Computed values

formula, symmetry, case, method, remark, total spin moment per cell [Bohr magnetons], maximum spin magnetic moment on a single atom [Bohr magnetons]
Cs₂MgCrH₆, P3̄m1, "neutral Cs vacancy, 30-atom cell", LDA, -, 7, 2.080
pyrochlore lutetium stannate, -, "Lu-site Sr, 1 in 8", GGA-PBEsol, "doubtful: the moment doesn't fit the electron count, so bands are partly filled on this k-mesh", 0.573, 0.029
In₂Al₅P₃As₄, R3m, "P-site Sn (next to 4 Al), 1 in 9", r2SCAN+D3(BJ)-ATM, -, 1, 0.161
In₃Ga₃AlSb₇, Cm, "neutral H in an interstitial position, 42-atom cell", N12, doubtful, 0.375, 0.050